pyridine adsorbed on bare Ge(111), with adatoms and rest atoms (2×2), coverage 0.60 per nm², intact by r2SCAN+rVV10 → min. d(N–Ge), adsorbate N to surface Ge 2.04 Å, largest change in C-N bond length on adsorption 0.010 Å